Calculated properties

Task: estimate the r²SCAN result for YRuZn2 (space group I4/mmm).
Answer: resistivity at 300 K 17.7 μΩ cm

Task: estimate the GGA-PBEsol result for NbTa$_2$Ge$_2$Si$_4$ (space group C222).
Answer: resistivity at 300 K 39.0 μΩ cm

Task: estimate the r²SCAN result for BaPdNiAl (space group R3m).
Answer: resistivity at 300 K 23.8 μΩ cm

Task: estimate the GGA-PBEsol result for TiMoCN (space group Pmm2).
Answer: resistivity at 300 K 39.2 μΩ cm

Q: What does GGA-PBEsol give for Cu$_7$Si (space group Fm$\bar{3}$m)?
A: The resistivity at 300 K is 6.2 μΩ cm.

Q: What does GGA-PBEsol give for Nb$_2$V$_2$C$_3$ (space group R3m)?
A: The resistivity at 300 K is 62.3 μΩ cm.

Task: estimate the GGA-PBEsol result for TiWCAs (space group P6$_3$mc).
Answer: resistivity at 300 K 27.9 μΩ cm

Task: estimate the r²SCAN result for SrAu$_3$Zn$_2$ (space group P6/mmm).
Answer: resistivity at 300 K 14.1 μΩ cm

Task: estimate the r²SCAN result for ScPt$_2$Zn (space group I4/mmm).
Answer: resistivity at 300 K 7.7 μΩ cm

Task: estimate the GGA-PBEsol result for PtCu$_5$ (space group P4/mmm).
Answer: resistivity at 300 K 3.4 μΩ cm

Task: estimate the GGA-PBEsol result for CoPdSn$_2$ (space group P$\bar{3}$m1) (at the lattice parameters of CoCuSn$_2$).
Answer: resistivity at 300 K 7.9 μΩ cm

Task: estimate the r²SCAN result for IrAlCu$_2$ (space group P4mm).
Answer: resistivity at 300 K 8.4 μΩ cm

Task: estimate the r²SCAN result for HfTaZrSi$_6$ (space group P2).
Answer: resistivity at 300 K 14.8 μΩ cm

Task: estimate the r²SCAN result for MoRhPt (space group I4mm) (remark: doubtful).
Answer: resistivity at 300 K 11.3 μΩ cm

Task: estimate the GGA-PBEsol result for HfNbGaC (space group P$\bar{3}$m1).
Answer: resistivity at 300 K 35.0 μΩ cm

Task: estimate the GGA-PBEsol result for hexagonal molybdenum phosphide (shear strain of +1.5% between the [11$\bar{2}$0] and [1$\bar{1}$00] directions).
Answer: resistivity at 300 K 10.2 μΩ cm

Q: What does r²SCAN give for W2TaB2 (space group P4/mbm)?
A: The resistivity at 300 K is 30.1 μΩ cm.

Task: estimate the r²SCAN result for Zr$_3$BN (space group R32).
Answer: resistivity at 300 K 122.4 μΩ cm

Task: estimate the GGA-PBEsol result for NbIrP (space group P$\bar{6}$2m) (at the lattice parameters of ZrIrP) (remark: doubtful).
Answer: resistivity at 300 K 177.7 μΩ cm

Q: What does GGA-PBEsol give for hcp Zn (space group P63/mmc) (started as hcp)?
A: The resistivity at 300 K is 5.5 μΩ cm.
As measured, it has a resistivity of 5.9 μΩ cm (cph).

Q: What does GGA-PBEsol give for Mo2RuAl3 (space group P63/mmc)?
A: The resistivity at 300 K is 41.4 μΩ cm.

Task: estimate the r²SCAN result for SrPtZn (space group P6$_3$/mmc).
Answer: resistivity at 300 K 9.9 μΩ cm

Task: estimate the r²SCAN result for Ca$_4$SnAs (space group P4/mmm).
Answer: resistivity at 300 K 51.6 μΩ cm

Task: estimate the GGA-PBEsol result for Pd$_2$AgCu$_3$ (space group P4/mmm).
Answer: resistivity at 300 K 2.8 μΩ cm

Task: estimate the r²SCAN result for WMo (space group C2/m) (on the lattice of TaMo).
Answer: resistivity at 300 K 7.1 μΩ cm

Task: estimate the r²SCAN result for Ti3W2Al (space group P4/mmm).
Answer: resistivity at 300 K 28.3 μΩ cm

Q: What does GGA-PBEsol give for PtCuAl$_2$ (space group Cmme)?
A: The resistivity at 300 K is 11.8 μΩ cm.

Q: What does GGA-PBEsol give for ZrPtAg$_2$ (space group Cmcm) (at the lattice parameters of ZrPtPd$_2$)?
A: The resistivity at 300 K is 55.3 μΩ cm.

Task: estimate the GGA-PBEsol result for IrPdGeSi (space group Pmn2$_1$).
Answer: resistivity at 300 K 40.2 μΩ cm

Q: What does GGA-PBEsol give for Mo2RuNi (space group Pmmm)?
A: The resistivity at 300 K is 18.3 μΩ cm.

Task: estimate the GGA-PBEsol result for CoPtSi4 (space group R-3m).
Answer: resistivity at 300 K 12.0 μΩ cm

Task: estimate the GGA-PBEsol result for MgZrGa$_6$ (space group P4/mmm).
Answer: resistivity at 300 K 20.1 μΩ cm